Calculated properties

| crystal | symmetry | theory | remark | energy relative to the I-4m2 order [meV/atom] |
|---|---|---|---|---|
| monoclinic CaIrCoSi$_{2}$ | C2 | optPBE-vdW | doubtful: it includes the strain energy of another functional's geometry | 1.621 |